Simulation summary

A15 V3Ir (space group Pm-3n), Pt substituting for V, 1 in 24; HSE06; substitution energy: 0.48 eV
Al4NiCo2Ru (space group P4/mmm, no. 123), palladium replacing ruthenium, on 1 of 4 sublattice sites; HSE06; substitution energy: 0.10 eV